Al3O3N with an amorphous structure, reaction Al-N + H2O → Al-OH + H-N of one molecule with one Al-N bond, for the bond with the lowest-energy transition state found by r2SCAN on r2SCAN+rVV10 geometries (remark: barely checked against measurements; a learned potential made the glass; probably about 0.2 eV too low, to judge by coupled cluster on molecules; the search is unsure in glasses with a metal; the molecule may have easier ways to react) → activation barrier (from the molecule's lowest state beside the bond) 0.47 eV
fivefold site of GaF3(01-12), reaction Ga(CH3)2* + F* + CH4(g) → Ga(CH3)3* + HF(g) at a top Ga atom (originally bonded to 5 F), in-plane supercell area: 2.01 nm2 by RPBE//r2SCAN+rVV10 (remark: not checked against measurements; a state may be metastable) → reaction energy of the ligand's uptake 1.69 eV
Sr + Hf system (two neutral atoms in free space), energetically lowest electronic state obtained by scalar-relativistic r2SCAN → highest occupied orbital energy (2.4 Å apart) -2.65 eV, highest occupied orbital energy (2.6 Å apart) -2.93 eV, highest occupied orbital energy (2.8 Å apart) -3.10 eV
bare amorphous InGaZnO4, surface Zn atom (bonded to H and 3 O; 1.7 Å below the adsorbate-free surface's top heavy atom) beside intact adsorbed SiHMe3, coverage 0.86 per nm² by PBEsol ΔSCF on r2SCAN+rVV10 geometries (remark: its lab check passed, but had no case like this; one small patch, and a learned potential made the glass; its calibration, in a metal, may not carry over; at best metastable, as a reacted form is lower) → core-level Zn 2p3/2 binding energy (from the vacuum level of the adsorbate-free surface, calibrated to one measured line) 1027.51 eV
Ag (metallic silver) (space group Fm-3m), Sc_Ag defect by DFT (r2SCAN) (remark: the same calculation in PBEsol missed its lab check) → relaxation volume 3.3 Å³, slope of the formation energy with tensile biaxial strain in the (111) plane -23 meV/%, slope of the formation energy with tensile strain under uniaxial stress along [100] -3 meV/%
a free-standing (001) film of 6 cation layers cut from monoclinic (P21/c) ZrO2, at +1.5% biaxial strain, bare by LDA on r2SCAN+rVV10 geometries (remark: not checked against measurements) → surface energy (mean of both faces, relative to the equally strained crystal) 1.85 J/m2, energy relative to the bulk monoclinic (P21/c) phase without strain 573.7 meV per cation, energy of the equally strained crystal that it was cut from relative to the bulk monoclinic (P21/c) phase without strain 42.1 meV per cation, magnitude of the difference between its faces' vacuum levels 0.00 eV
GaAs (gallium monoarsenide) (space group F-43m), Si_As at the Ga core of the 30° Shockley partial dislocation, Burgers vector 1/6⟨112⟩, line along ⟨110⟩, glide plane (111), core structure: glide set, with its core atoms paired along the line, one defect per 16.0 Å of line by HSE06 on r2SCAN geometries (remark: the same calculation in r2SCAN missed its lab check in Si; only the best place tried, as it's hardly bound or is repelled; includes the potential of a charged line, which depends on the cell) → binding energy to the dislocation (positive if they attract, Fermi level at mid-gap, charge +1 at the core and -1 in the bulk) 0.03 eV
the fcc Ir(111) / 12.1 Si atoms per nm² / fcc Ir(111) junction, listed from the bottom up, close-packed rows parallel, the two leads twinned by PBEsol + Landauer transport (remark: the same calculation in r2SCAN missed its lab check on sharp joins of pure metals; an idealized interface) → specific resistance 0.967 fΩ m², mean electron reflection probability 64.7 %, Landauer conductance per area 0.6693 ×10¹⁵ S/m²
the reaction SiCl2I2* → SiCl2I* + I* on Ni/Si-terminated NiSi(111) by RPBE//rev-vdW-DF2 (remark: the reactant is unbound in this method, so this means little) → activation barrier from the adsorbed reactant 0.23 eV
O_i defect in amorphous In-Ga-Zn oxide, cation ratio In:Ga:Zn = 3:1:1, at a site where it rests at charge 0 as a peroxide ion, with O bonded to Ga at 1.95 Å, Zn at 2.14 Å, In at 2.30 Å, and O bonded to Zn at 2.09 Å, In at 2.26 Å, In at 2.43 Å, Fermi level at the conduction band minimum, against ½O2 by HISS (remark: a learned potential made the glass; not checked against measurements, and a related check on crystals missed; a single hole may be bound too weakly; one site in one model; includes a lasting rearrangement of the glass) → formation energy (charge -1) 0.04 eV
amorphous In-Ga-Zn oxide (In:Ga:Zn = 1:1:4), Ga atom (bonded to 4 O; 3.77 Å from the defect) at interstitial H (charge -1; as a hydroxyl; nearest metals Zn at 2.3 Å, In at 2.6 Å, Ga at 2.7 Å, In at 2.8 Å and Ga at 2.8 Å) by DFT (r2SCAN) (remark: such values missed their lab check; a learned potential made the glass; it may ionize in a larger cell; metals trap two of the electrons, and in HSE06 such forms are almost never as stable as charge +1; the sign means little, as η is near 1) → quadrupole coupling C_Q of ⁷¹Ga -14.0 MHz, field-gradient asymmetry η 0.93
Ni2Al3 (space group P-3m1), O at a vacancy trap on the Ni sublattice, O neighboring 4 Al, incl. Ni vacancy formation, μ_O from O2(g), μ_Ni from pure Ni by DFT (r2SCAN) (remark: not checked against measurements) → solution energy (without zero-point energy) -1.55 eV, solution energy (with zero-point energy) -1.53 eV
reaction CoOCl(g) + e⁻ → CoO⁺(g) + Cl(g) + 2e⁻ by PBE0-D3(BJ)//ωB97X-D3(BJ) (remark: not checked against measurements) → thermochemical threshold energy at 0 K 12.71 eV
layer of H adatoms on the Si-terminated (10-12) surface of TaSi2, periodic surface cell of 1.53 square nanometres by RPBE//rev-vdW-DF2 (remark: not checked against measurements; the surface itself rearranges) → mean formation energy per adsorbate (15.7 per nm², against H2(g)) -0.06 eV, mean formation energy per adsorbate (17.7 per nm², against H2(g)) -0.03 eV, mean formation energy per adsorbate (21.6 per nm², against H2(g)) 0.03 eV
rock-salt magnesium monoxide, P_O defect, net spin moment: 1 μB for charge +4, 0 μB for charge +3 by hybrid DFT (HSE06) (remark: it has rearranged away from the named sites; one charge is never the lowest (negative U); an unsure charge correction) → transition level above valence band (+4/+3) 1.24 eV, transition level below conduction band (+4/+3) 5.30 eV
gas-phase SiCl2(OH) fragmenting into SiCl(OH) and atomic chlorine by r2SCAN-D4//ωB97X-D3(BJ) (remark: not checked against measurements) → bond dissociation energy at 0 K 3.03 eV
a-Si:H supercell of composition H12Si108 (hydrogen atomic fraction 10%), reaction Si-H + H2O → Si-OH + H2 of one molecule with one Si-H bond, at one 1.49 Å bond picked as typical, with the attacked Si bonded to H at 1.49, H at 1.49, Si at 2.30 and Si at 2.30 Å, and the leaving H to 1 Si by PBE0-D3(BJ) on r2SCAN+rVV10 geometries (remark: not checked against measurements; a learned potential made the glass; some cells of the glass have a lower form) → energy of the molecule beside the bond before it reacts (relative to the free gas and the empty glass) 0.39 eV
P42/nmc tetragonal HfO2 containing 6.25% aluminum and 6.25% tantalum on the metal sites, epitaxial constraint: polar phase (001), biaxial strain 0%, orientation of lowest energy for this phase, 1 SQS, Hf28Al2Ta2O64 by DFT-PBEsol (remark: not checked against measurements; the tetragonal cell is distorted, and is tetragonal only on average) → mean optical permittivity 5.01
amorphous SiO2 with a surface OH density of 4.1 nm⁻², etch step (*O)SiF3 + CH3F(g) → *OCH3 + SiF4(g) (CH3F breaking the last Si-O back bond; once the site has reacted with 2 HF), Si center with bond distances of 1.56, 1.57 and 1.57 Å to F and 1.60 Å to O before reaction, 1.60 Å bond cleaved, 1.45 nm² simulation cell by HSE06-D3(BJ)//r2SCAN+rVV10 (remark: r2SCAN+rVV10 missed its lab check on barriers; one patch of a glass that a learned potential made; one site of one small amorphous model; the surface is metastable, as it has a lower form) → activation barrier (from the adsorbed state) 2.39 eV, transition-state energy (relative to the separated reactants) 2.06 eV, reverse barrier (from the adsorbed products) 2.22 eV, overall barrier (largest rise from any state to a later one, desorption included) 2.39 eV
amorphous In-Ga-Zn oxide (In:Ga:Zn = 2:2:1), Zn atom (bonded to 5 O at 1.99 to 2.43 Å), defect-free, quenched sample 6 by DFT (r2SCAN) (remark: such values missed their lab check; a learned potential made the glass) → quadrupole coupling C_Q of ⁶⁷Zn -21.8 MHz, field-gradient asymmetry η 0.53
one Ru atom on unsupported monolayer 1H-MoS2 with a 21.8° tilt boundary of pentagon-heptagon pairs, S-S bonded by RPBE on r2SCAN+rVV10 geometries (remark: the same calculation in r2SCAN+rVV10 missed its lab check) → binding energy (at its deepest site, against the free atom, positive if bound) 5.72 eV, energy relative to the free atom (at the transition state for passing through) -4.44 eV, energy relative to an adatom on the pristine sheet (at its deepest site) -3.46 eV, energy relative to an adatom on the pristine sheet (at the transition state for passing through) -2.18 eV
HCOOH adsorbed on Rh(111) already carrying 4.0 CH3C adsorbates per square nanometre, periodic surface cell of 1.01 square nanometres by optB88-vdW//rev-vdW-DF2 (remark: the same calculation in rev-vdW-DF2 missed its lab check on clean surfaces) → adsorption energy (negative if bound) -0.81 eV
Cl_i defect in amorphous In-Ga-Zn oxide, cation ratio In:Ga:Zn = 1:3:6, averaged over sites, Fermi level at EC, chemical potential from ½Cl2 by DFT (r2SCAN) (remark: a learned potential made the glass; not checked against measurements) → formation energy (charge -1) -1.24 eV
gaseous CH4, name: methane by ωB97M-V//ωB97X-D3(BJ) → change in the cation's energy on relaxing from the neutral's geometry -1.49 eV